Calculated properties

Compound  Space group  Case  Theory  Result
BiFO<sub>5</sub>Po<sub>2</sub>  P3m1, trigonal  -  DFT (r2SCAN)  formation energy -1.29 eV per atom
C<sub>2</sub>Mn<sub>4</sub>V<sub>5</sub>  I4/mmm, tetragonal  double counting: fixed, bands: pbesol, kelvin: 600  PBEsol+DMFT at 600 K with a fixed double counting  magnetic ions' share of the states at the poorer edge of the gap by DMFT, taken as 0 if there is no gap or a wide band sets it 0.00 %
CsInCl3  Fm-3m  (111) surface  DFT (r2SCAN)  ionization potential 5.06 eV
GeInPt<sub>2</sub>  Pmn2<sub>1</sub>, orthorhombic  -  DFT (r2SCAN)  calculated band gap 0.00 eV